Calculated properties

Ru7Ni (Fm-3m) was studied in LDA, where its cell volume per atom equals 12.9 A^3/atom.

Within LDA, WCo7 (Fm-3m) (-1% biaxial strain in the (001) plane) is found to have a net magnetic moment μ of 0.81 μ_B/atom.

Within BEEF-vdW, InNi2PdSb (P3m1, trigonal) (biaxially strained by +3% in the (0001) plane, cell otherwise fixed) is found to have a DOS within ~0.2 eV of EF of 0.639 states/eV per atom, an elastic strain energy of 24.00 meV atom⁻¹ and an average in-plane stress (tensile positive) of 6.918 GPa.

In2Ir (Fddd, orthorhombic) ((001) biaxial strain, ε = -3%) was studied in PBEsol, where its cell volume per atom equals 18.9 A^3/atom.